- monoclinic PdAu3In in C2/c, Hg incorporated on the In sublattice (Hg_In), 1 in 6: optB88-vdW near-Fermi-level density of states (DOS, window half-width ≈ 0.4 eV) 0.288 states/eV per atom
- trigonal AlNbCN in P3m1, neutral antisite Al on the C sublattice (Al_C), 36-atom cell, from the pure elements: DFT-HSE06 (remark: doubtful: it includes the strain energy of another functional's geometry) formation enthalpy 3.84 eV